Computed values

Formula & Space group & System & Method & Atomic volume [Å³ per atom] \\
\hline
Pb$_2$Si$_5$C & P3m1 & - & r2SCAN & 22 \\
Sr$_4$Zr$_3$O$_{10}$ & I4/mmm & uniaxial strain ∥ [110]: +1% & PET-MAD-S 1.6 (machine-learned potential) & 15 \\